DFT results

When a step running parallel to [011] on Al-terminated (100) terraces of nickel monoaluminide (Pm$\bar{3}$m) (step of single-layer height, not reconstructed, (3 $\bar{1}$ 1) vicinal model, terrace width = 6.1 Å, energetically preferred edge termination (PBEsol, midpoint chemical potentials), lowest edge coordination number 7 at Al, step excess ΔN_Al = −1 per period with respect to bulk and terraces) is calculated with LDA on rescaled PBEsol geometries (remark: such dipoles came out smaller than the few measured ones), the electric dipole moment of one repeat length of step (positive for work function change ΔΦ < 0) is -0.216 D.